## Ti3Te in Pm-3n, neutral Te-on-Ti antisite, 32-atom cell, Ti-rich
r²SCAN results
E$_{form}$: 2.12 eV

## Mg3Cu8Zn in Cm
HSE results
DOS within ~0.4 eV of E$_{F}$: 0.291 states/eV per atom